Within ωB97M-V/SMD//B3LYP-D4, the first intermediate in the aqueous cleavage of the Si-O bond of Si(OH)2-O in the ring Si(OH)2O(SiH2O) (a cluster model of strained SiO2) by OH⁻ (3 further explicit waters, etchant at 1 mol/L, associative path; at this point: adduct) is found to have a Si-O Wiberg bond order (bond to the leaving group) of 0.50, an IAO charge on the central Si atom of 1.81 e and an IAO charge on the leaving O of -1.08 e.
Within ωB97M-V/SMD//B3LYP-D4, the second transition state in the aqueous cleavage of the Si-O bond of Si(CH3)2-O in the ring Si(CH3)2O(SiH2O)2 (a cluster model of a low-k organosilicate) by HF (3 further explicit waters, etchant at 1 mol/L, associative path; at this point: Si-O breaks and 2 H transfers) is found to have a Si-O Wiberg bond order (bond to the leaving group) of 0.39, an IAO charge on the central Si atom of 1.68 e and an IAO charge on the leaving O of -1.01 e.
Within ωB97M-V/SMD//B3LYP-D4, the second transition state in the aqueous cleavage of the Si-O bond of Si(OH)3-OSi(OH)3 (a cluster model of SiO2) by acid hydrolysis with H3O⁺ (no further explicit waters, etchant at 1 mol/L, associative path; at this point: Si-O breaks) is found to have a Si-O Wiberg bond order (bond to the leaving group) of 0.20, an IAO charge on the central Si atom of 1.94 e and an IAO charge on the leaving O of -0.85 e.
the fifth transition state in the aqueous cleavage of the Si-O bond of SiF3-OSiF3 (a cluster model of SiO2) by HF2⁻ (3 further explicit waters, etchant at 1 mol/L, associative path; at this point: Si-O breaks and H transfer) was studied in ωB97M-V/SMD//B3LYP-D4, where its Si-O Wiberg bond order (bond to the leaving group) equals 0.04, its IAO charge on the central Si atom equals 2.08 e and its IAO charge on the leaving O equals -0.94 e.